[DFT-r2SCAN] cubic ordered Mg0.125Zn0.875Se in #216, Er dopant on a Mg site (ErMg), atomically ordered alloy: Bader charge on Er for defect charge state q = +1 = 1.86 e